monoclinic LiPO₂ in P2₁/m, #11 by TM (remark: doubtful: it includes the strain energy of another functional's geometry) -> formation energy -1.80 eV atom⁻¹
orthorhombic AuGe₄ in Ccce, #68 by MACE-MPA-0 (machine-learned potential) -> formation energy 0.14 eV atom⁻¹
Nb3CrAl2C2 in P3m1 by RPA@r2SCAN (remark: doubtful: it includes the strain energy of another functional's geometry) -> formation energy -0.47 eV atom⁻¹
FeCoF6 in R-3 by DFT (PBEsol) -> formation energy -1.94 eV atom⁻¹
triclinic C₃H₇SbO₂ in P1̄, #2 by DFT-LDA (remark: doubtful: it includes the strain energy of another functional's geometry) -> formation energy -0.34 eV atom⁻¹
BaTaO2 in C2/m by DFT (PBEsol) (remark: doubtful: it relaxed to a cell whose proportions differ from the given one's by over 8%) -> formation energy -1.94 eV atom⁻¹
tetragonal CuAuSn in I4/mmm, #139 by OFR2 (remark: doubtful: it includes the strain energy of another functional's geometry) -> formation energy -0.08 eV atom⁻¹
rhombohedral La₂PbSnO₆ in R3, #146 by DFT (PBEsol) -> formation energy -2.47 eV atom⁻¹
rhombohedral AuSbO₂ in R3̄m, #166 by hybrid DFT (HSE06) -> formation energy -0.51 eV atom⁻¹
V12As3P in Fm-3 by DFT (PBEsol) -> formation energy -0.56 eV atom⁻¹
hexagonal Y₂TiPd₆ in P6/mmm, #191 by hybrid DFT (HSE06) (remark: doubtful: it includes the strain energy of another functional's geometry) -> formation energy -0.64 eV atom⁻¹
triclinic Fe₄Sb₅O₁₃ in P1̄, #2 by vdW-DF2 (remark: not the ground state; doubtful: it includes the strain energy of another functional's geometry) -> formation energy -1.37 eV atom⁻¹